Computed values

PBEsol run on (010) TiNbAl6 surface (space group C2/m, No. 12), 3.8 Å thick finished: mean density of states in a window of roughly ±0.2 eV centred on E_F = 0.955 states/eV per atom
r2SCAN run on (110) BaCa surface (space group P4/nmm, No. 129), 9.9 Å thick finished: mean density of states in a window of roughly ±0.2 eV centred on E_F = 1.391 states/eV per atom